formula & case & functional & remark & energy relative to AbBcA BaCcB stacking [meV per unit cell] \\
\hline
bilayer of α-In2Se3-type Al2Se3 (fourfold side up) on α-In2Se3-type Al2Se3 (fourfold side down) in AbBcA AcBbA stacking & stacking written from the bottom layer up, anion sites capitalized & HSE06-D3(BJ) on r2SCAN+rVV10 geometries & not checked against measurements; sensitive to the layer spacing, which this method didn't relax & 109.19 \\